DFT results

HSE06 run on rock-salt GaN (No. 225), Be incorporated on the Ga sublattice, 1 in 27 (remark: doubtful: it includes the strain energy of another functional's geometry) finished: substitution energy E_sub = 0.97 eV